First-principles data

DFT (PBEsol) run on RuIn2 (P4/mmm), silver at the indium position, 1-in-16 replacement finished: ΔE_sub = 0.7 eV
SOGGA11 run on Rb2CoSe2 (Ibam) (remark: not the ground state) finished: calculated energy gap between occupied and unoccupied states = 0.000 eV
HSE03 run on SrMg2PtIn (I4mm), neutral In-on-Pt antisite, 25-atom cell finished: D(E) averaged from about 0.4 eV below to about 0.4 eV above E_F = 0.471 states/eV per atom
DFT (PBEsol) run on CoPd6Zn (P4/mmm), neutral Pd-on-Co antisite, 32-atom cell, from the pure elements finished: formation enthalpy = -0.3 eV
MS0 run on Bi3SbSTe5 (Cm), neutral Te vacancy (site 5 of 5), 30-atom cell finished: calculated largest gap near E_F = 0.407 eV, calculated energy gap between occupied and unoccupied states = 0.407 eV
DD-RSH-CAM run on Rb2KTlI4 (P2/m), neutral lithium at an interstitial site, periodic cell with 32 atoms finished: calculated largest gap near E_F = 2.930 eV, calculated energy gap between occupied and unoccupied states = 2.357 eV, total spin moment m_s of the cell = 1 Bohr magnetons, highest spin moment of any atom = 0.226 Bohr magnetons
PET-OMat-S (machine-learned potential) run on CrCo2GaC (P4/mmm), neutral gallium vacancy defect, 30-atom cell, μ_i = μ_i(pure element) finished: formation enthalpy = 2.2 eV
DFT (PBEsol) run on CrIr3 (Pm-3m), rhodium at the iridium position, 1-in-24 replacement finished: D(E) averaged from about 0.4 eV below to about 0.4 eV above E_F = 0.765 states/eV per atom, spin polarisation near the Fermi level = 36.03 %, total spin moment m_s of the cell = 9.575 Bohr magnetons, highest spin moment of any atom = 1.646 Bohr magnetons
r2SCAN+rVV10 run on Cu2MoSe4 (I-42m), freestanding sheet, 3 ML finished: average nearest-neighbor distance = 2.373 Å, thickness d from the bottommost to the topmost atom = 13.55 Å, mean interlayer spacing ⟨d⟩ = 5.373 Å
HSE06 hybrid DFT run on YNi4Sn6 (I-42m), (100) surface, 10.1 Å film finished: calculated band-gap energy = 0.0 eV
r2SCAN meta-GGA run on SrIn6Ga2 (P4/mmm), zinc at the gallium position, 1-in-8 replacement finished: ΔE_sub = 0.0 eV
HSE06 hybrid DFT run on V2Mo, (110) film, about 11 Å thick finished: calculated band-gap energy = 0.0 eV
PET-OMAD-S (machine-learned potential) run on Al3N2P (I-4m2), neutral aluminum vacancy defect (next to 4 N), 54-atom cell, μ_i = μ_i(pure element) finished: formation enthalpy = 4.4 eV
HSE06 hybrid DFT run on In2AlAs3 (P63mc), (10-10) surface, 3.6 Å film finished: valence band maximum below the vacuum level = 5.5 eV
GAM run on Y2S3 (diyttrium trisulfide) (Pnma), arsenic at the sulfur position (5-fold site), doped with 8.33% arsenic finished: calculated energy gap between occupied and unoccupied states = 0.000 eV
HSE06 hybrid DFT run on (110)-oriented Sc5Co4Pd surface (P4/mmm), film thickness 6.5 Å finished: work function Φ = 3.8 eV